Calculated properties

Calculations on SrCaO2 (space group P-6m2, no. 187) with PBE (remark: doubtful) yield a conduction-band effective mass of 0.80 m₀.

With PBEsol, we obtain for TiGeSiO6 (space group P2, no. 3) a conduction-band effective mass of 2.84 m₀.

Calculations on HfZrS4 (space group P4/nbm, no. 125) with MS2 yield a conduction-band effective mass of 0.55 m₀.

Calculations on M'-YTaO4 (space group P2/c) with PBEsol (remark: doubtful: the k-points may have missed a band edge, or a crossing of bands) yield a conduction-band effective mass of 1.72 m₀.

With r²SCAN, we obtain for BaSrHf2O6 (space group P4/mmm) a conduction-band effective mass of 0.49 m₀.

With mBJ, we obtain for MnI2 (space group C2/m, no. 12) (+3.6% uniaxial strain along [010]) (remark: doubtful) a conduction-band effective mass of 1.67 m₀.

With mBJ, we obtain for YLuAl2O6 (space group P-3m1) a conduction-band effective mass of 0.46 m₀.

Calculations on Al4PAs3 (space group Cm) (-2.25% biaxial strain in the (001) plane, other dimensions held) with PBEsol yield a conduction-band effective mass of 0.33 m₀.

With LDA, we obtain for Pb2HfTiO6 (space group P4/mmm, no. 123) (remark: doubtful) a conduction-band effective mass of 0.73 m₀.

With mBJ, we obtain for Ti5SiN8 (space group F-43m, no. 216) (-2% biaxial strain in the (001) plane) a conduction-band effective mass of 0.42 m₀.

With r2SCAN+D3(BJ), we obtain for InGa3S4 (space group P3m1) (+2% biaxial strain in the (0001) plane, other dimensions held) a conduction-band effective mass of 0.21 m₀.

Calculations on HfTi3O8 (space group Immm, no. 71) (+0.75% uniaxial strain along [010]) with r²SCAN (remark: doubtful) yield a conduction-band effective mass of 1.12 m₀.

Calculations on Rb2AgSbCl6 (space group Fm-3m, no. 225) (+1.2% biaxial strain in the (111) plane) with PBEsol yield a conduction-band effective mass of 0.35 m₀.

Calculations on a sheet of SnPtS2Se2 with GLLB-SC yield a conduction-band effective mass of 0.52 m₀.

With PBE, we obtain for In2GaAlO6 (space group R3, no. 146) (+1.5% uniaxial strain along [0001]) a conduction-band effective mass of 0.21 m₀.

Calculations on ZrTiO4 (space group P2/c) (+2% biaxial strain in the (010) plane) with BLYP yield a conduction-band effective mass of 0.72 m₀.

Calculations on perovskite KZnF3 (+1% uniaxial strain along [001]) with PBE+D3 yield a conduction-band effective mass of 0.77 m₀.

Calculations on antifluorite K2Se (+3% biaxial strain in the (001) plane) with PBEsol+SOC yield a conduction-band effective mass of 0.32 m₀.

Calculations on GaLuO3 (space group C2/m, no. 12) with PBE yield a conduction-band effective mass of 0.35 m₀.

Calculations on SnGeN2 (space group Ima2) (+0.5% biaxial strain in the (001) plane) with PBEsol yield a conduction-band effective mass of 0.26 m₀.

Calculations on BaS2 (space group C2/c, no. 15) (+4.5% shear strain between [100] and [010]) with r²SCAN (remark: doubtful) yield a conduction-band effective mass of 0.46 m₀.

With LDA, we obtain for Sn3Ge4SeTe6 (space group Cm, no. 8) (remark: doubtful) a conduction-band effective mass of 0.27 m₀.

Calculations on In2PO5 (space group P-1, no. 2) (-1.5% biaxial strain in the (001) plane) with PBEsol yield a conduction-band effective mass of 0.63 m₀.

Calculations on SnSi5Ge6 (space group Pm) with LDA (remark: doubtful) yield a conduction-band effective mass of 0.26 m₀.